Calculated properties

Task: estimate the r2SCAN result for cubic Co$_8$Mn$_3$ScSi$_4$ (Pm$\bar{3}$m).
Answer: magnetic moment per atom 1.00 Bohr magnetons per atom

Q: What does HSE06 give for tetragonal Al$_3$AsP$_2$ (I$\bar{4}$m2)?
A: The magnetic moment per atom is 0.00 Bohr magnetons per atom.

Q: What does r2SCAN give for half-Heusler CuMgSb?
A: The magnetic moment per atom is 0.00 Bohr magnetons per atom.

Q: What does r2SCAN give for orthorhombic CuLiS$_2$ (Pnnm)?
A: The magnetic moment per atom is 0.00 Bohr magnetons per atom.

Task: estimate the r²SCAN+rVV10 result for tetragonal MgAs$_2$ (P4$_1$2$_1$2).
Answer: magnetic moment per atom 0.00 Bohr magnetons per atom

Task: estimate the r2SCAN result for monoclinic HgCu$_2$SiTeS$_3$ (Cm).
Answer: magnetic moment per atom 0.00 Bohr magnetons per atom

Q: What does r²SCAN+rVV10 give for orthorhombic Be$_3$SiAs$_2$Se$_2$ (Pmc2$_1$)?
A: The magnetic moment per atom is 0.00 Bohr magnetons per atom.

Q: What does HSE06+D3 give for orthorhombic AgLi$_2$PS$_4$ (Pmn2$_1$)?
A: The magnetic moment per atom is 0.00 Bohr magnetons per atom.

Q: What does r²SCAN+rVV10 give for trigonal Mg$_3$Tl$_2$Te$_4$ (P$\bar{3}$m1)?
A: The magnetic moment per atom is 0.00 Bohr magnetons per atom.

Task: estimate the r²SCAN+rVV10 result for rhombohedral Ca$_6$N$_2$Te$_3$ (R$\bar{3}$c).
Answer: magnetic moment per atom 0.00 Bohr magnetons per atom

Q: What does r²SCAN+U give for Ba5AuV3O12 (P63/m)?
A: The magnetic moment per atom is 0.00 Bohr magnetons per atom.

Task: estimate the r2SCAN result for calcite LuBO3 (R-3c).
Answer: magnetic moment per atom 0.00 Bohr magnetons per atom

Task: estimate the r²SCAN+rVV10 result for trigonal Ca$_2$O$_2$F$_2$ (P$\bar{3}$m1).
Answer: magnetic moment per atom 0.00 Bohr magnetons per atom

Task: estimate the r²SCANh result for rhombohedral Ti$_3$Zn$_2$O$_8$ (R32).
Answer: magnetic moment per atom 0.00 Bohr magnetons per atom

Q: What does vdW-DF3-opt2 give for hexagonal TaS (P$\bar{6}$m2)?
A: The magnetic moment per atom is 0.00 Bohr magnetons per atom.

Task: estimate the PBEsol result for K14Cu30Au15 (P4/mmm).
Answer: magnetic moment per atom 0.00 Bohr magnetons per atom

Task: estimate the r2SCAN result for tetragonal Ti$_4$N$_4$F (I4/mmm).
Answer: magnetic moment per atom 0.00 Bohr magnetons per atom

Task: estimate the r²SCAN+rVV10 result for wurtzite InP (P6$_3$mc).
Answer: magnetic moment per atom 0.00 Bohr magnetons per atom

Task: estimate the r2SCAN result for rhombohedral In$_2$Sc$_2$N (R$\bar{3}$m).
Answer: magnetic moment per atom 0.00 Bohr magnetons per atom

Q: What does r2SCAN give for Nd3O4F (R-3m) (remark: 4f moments left out)?
A: The magnetic moment per atom is 0.00 Bohr magnetons per atom.

Task: estimate the r²SCAN+rVV10 result for monoclinic Zr$_3$OS$_5$ (Cm).
Answer: magnetic moment per atom 0.00 Bohr magnetons per atom

Task: estimate the HSE06 result for AgScS2 (R-3m).
Answer: magnetic moment per atom 0.00 Bohr magnetons per atom

Task: estimate the r²SCAN+rVV10 result for triclinic V$_2$PdBaNa$_2$O$_8$ (P$\bar{1}$).
Answer: magnetic moment per atom 0.00 Bohr magnetons per atom

Task: estimate the HSEsol result for tetragonal perovskite TiPbO$_3$.
Answer: magnetic moment per atom 0.00 Bohr magnetons per atom

Q: What does r2SCAN give for tetragonal Al$_4$Ga$_2$NiNa (P4/mmm)?
A: The magnetic moment per atom is 0.00 Bohr magnetons per atom.

Q: What does r²SCAN+rVV10 give for PdTe3 (Im-3m)?
A: The magnetic moment per atom is 0.00 Bohr magnetons per atom.

Q: What does r2SCAN give for Mg2ZnO3 (Immm)?
A: The magnetic moment per atom is 0.00 Bohr magnetons per atom.

Task: estimate the r2SCAN result for Dy2MgSn2 (P4/mbm) (remark: 4f moments left out).
Answer: magnetic moment per atom 0.00 Bohr magnetons per atom

Task: estimate the r2SCAN result for trigonal VTiGeSi$_3$ (P3$_1$12).
Answer: magnetic moment per atom 0.00 Bohr magnetons per atom

Q: What does r2SCAN give for HfTiNb4 (P4/mmm)?
A: The magnetic moment per atom is 0.00 Bohr magnetons per atom.

Q: What does rev-vdW-DF2 give for Sb4B3N3Te3 (P3)?
A: The magnetic moment per atom is 0.00 Bohr magnetons per atom.

Q: What does r2SCAN give for orthorhombic ZrScLaBaO$_6$ (Pmc2$_1$)?
A: The magnetic moment per atom is 0.00 Bohr magnetons per atom.